## K2Mg3S4 [P2/c, No. 13]
HSE06 results
calculated VBM–CBM gap: 4.21 eV

## Fe5Co3 [Im-3m, No. 229]
the RPA on formation and cohesion (on r²SCAN's orbitals) results
atomisation energy per atom within the random phase approximation (RPA): 4.36 eV per atom

## Ti3Zn2Ga [P4/mmm], double counting: fixed, bands: pbesol, kelvin: 600
PBEsol+DMFT at 600 K with a fixed double counting, paramagnetic results
charge gap of the paramagnetic DMFT solution: 0.0 eV
DMFT mass enhancement: 1.46
linear specific-heat coefficient γ (DMFT, per f.u.): 21.0 mJ/(mol K²)
DMFT local moment m_loc on long timescales: 0.48 Bohr magnetons
instantaneous local moment (DFT+DMFT): 1.765 Bohr magnetons

## CaIrF6 [R-3, No. 148]
r2SCAN results
volume: 14.9 Å^3/atom

## NaCl-type strontium telluride
the RPA on formation and cohesion (on r²SCAN's orbitals) results
formation energy from exact exchange plus RPA correlation (EXX+RPA): -2.02 eV per atom
atomisation energy per atom within the random phase approximation (RPA): 3.90 eV per atom
expt.: cohesive energy = 165 kcal/mol

## FeCoSi [Pnma, No. 62], (012) facet
r2SCAN results
electron work function: 4.77 eV

## MgTaOs2 [Fm-3m], (110) surface
r2SCAN results
surface formation energy: 2.63 J m-2

## Ca2ScNbO6 [P21/c, No. 14]
r2SCAN results
calculated density: 4.28 g cm⁻³
energy relative to competing phases: -24 meV per atom
cohesive energy: 6.58 eV per atom

## ScIr2B2 [I4/mmm, No. 139], (112) facet
r2SCAN results
electron work function: 3.91 eV

## In2Te [P4/nmm, No. 129]
derived from the RPA on the volume (on r²SCAN's orbitals) results
density calculated in the random-phase approximation: 6.66 g cm⁻³
expt.: In2Te (phase not stated): density = 6.47 g/cm³

## ZnIn2SnO6 [R3]
r²SCAN+rVV10 results
volume: 11.9 Å^3/atom

## aluminum arsenate [I41md, No. 109]
r2SCAN results
formation enthalpy: -2.15 eV per atom
expt.: AlAsO4 (P3121): formation enthalpy = -1431.1 kJ/mol (298.15 K)

## Al3BC3 [P63/mmc]
r2SCAN results
formation enthalpy: -0.21 eV per atom

## stibnite Sb2S3 [Pnma]
HSE06, with r²SCAN's spin-orbit correction results
calculated absorber band gap in the cell: 1.76 eV
expt.: band gap = 1.62 eV

## strontium digermanide [Pnma, No. 62], (001) facet
r2SCAN results
IP: 3.33 eV

## niobium tetratelluride [P4/mcc, No. 124], (210) facet
r²SCAN+rVV10 results
surface formation energy: 0.31 J m-2

## MgZr2O5 [C2/c, No. 15], (310) facet
r2SCAN results
IP: 6.68 eV

## NbCuSi [P4/nmm, No. 129]
r2SCAN results
volume: 13.9 Å^3/atom

## Sc6Ni2In [Immm, No. 71], temperature: 300
Boltzmann equation in PET-MAD, on a structure that the potential relaxed and DFT didn't results
remark: without scattering by electrons; metallic, and in good metals electrons carry most of the heat; the lattice part leaves out scattering by electrons, so may be too high
lattice thermal conductivity along the b axis at 300 K from the Boltzmann transport equation with a machine-learning potential: 2.02 W/mK
phonon thermal conductivity along the c axis at 300 K from the BTE with an ML potential: 1.73 W/mK

## half-Heusler ScNiSb
the relaxation of a second structure type (r²SCAN) results
Eg(ZrBeSi-type) − Eg(original phase) at the DFT level: -0.36 eV
change in volume ΔV/V0 upon adopting the ZrBeSi prototype structure: -1.0 %

## NaSrPS4 [P21/m, No. 11]
HSE06 results
calculated smallest direct gap: 3.49 eV

## iron tellurate [Pbcn, No. 60]
r²SCAN+U results
calculated VBM–CBM gap: 2.27 eV

## Ba3VO5 [I4/mcm, No. 140]
r²SCAN+U results
volume: 17.4 Å^3/atom

## Ti2TcHg [P4/mmm, No. 123]
r2SCAN results
calculated density: 9.85 g cm⁻³
energy relative to competing phases: -3 meV per atom
cohesive energy: 4.39 eV per atom
total density of states (TDOS) at EF: 0.74 per eV per atom